Computed values

compound  symmetry  system  method  remark  result
Ir2 Pt1 Zr1  P4/mmm  neutral platinum-site vacancy ($\mathrm{V_{Pt}}$), 32 atoms/cell  vdW-DF  -  density of states within about 0.4 eV of the Fermi level 0.645 states/eV per atom
Nb1 O4 W1  I4$_1$md  -  PBEsol  -  calculated band gap 0.00 eV
As1 Co1 V1  Pnma  (001) slab, film 3.4 angstroms in thickness  PBEsol  -  mean distance to the nearest neighbour 2.311 Å; distance between the film's outermost nuclei 2.487 Å; shortest distance between two atoms 2.275 Å
Ag1 As3 Sn2  Cc  (010) slab, film 12.8 angstroms in thickness  HSE06  -  ionization energy 4.68 eV
Ag2 Al3  R-3m  neutral silver-site vacancy ($\mathrm{V_{Ag}}$), 35-site supercell, μ_Al at the Al-rich limit  PBEsol  -  formation energy 0.65 eV
Co1 Fe14 Ni1  Cmmm  neutral iron-site vacancy ($\mathrm{V_{Fe}}$) (site 2 of 6), 32 atoms/cell  r2SCAN  -  density of states within about 0.4 eV of the Fermi level 0.600 states/eV per atom; spin polarisation near the Fermi level -55.21 %; net spin moment of the cell 77.92 μB; largest spin moment on one atom 2.941 μB
Al1 Co2 Zr1  Fm-3m  substitutional germanium impurity at the aluminum site ($\mathrm{Ge_{Al}}$), 1/8 substitution  PBEsol  -  density of states within about 0.4 eV of the Fermi level 0.578 states/eV per atom; spin polarisation near the Fermi level 32.91 %; net spin moment of the cell 8.868 μB; largest spin moment on one atom 0.672 μB
Nb1 Pt2 Si6 W2  Cm  -  HSE06  -  formation energy -0.31 eV per atom
Au2 Nb1  Cmcm  (001) slab, film 9.6 angstroms in thickness  LDA  doubtful: the cells may differ in a second way, such as a distortion that only some of them made, so their differences needn't come from the stated change  density of states within about 0.2 eV of the Fermi level 0.506 states/eV per atom
ScGeTe  P4/nmm  (100) surface, 5.7 Å film  AM05  -  work function 4.04 eV
F6 Li1 V1  C2/m  neutral lithium-site vacancy ($\mathrm{v_{Li}}$), 32 atoms/cell  r2SCAN  doubtful: the moment doesn't fit the electron count, so bands are partly filled on this k-mesh  net spin moment of the cell 0.779 μB; largest spin moment on one atom 0.099 μB
Ge1 Si5 V1 W2  I4mm  (110) slab, film 9.0 angstroms in thickness  PBEsol  -  density of states within about 0.2 eV of the Fermi level 0.652 states/eV per atom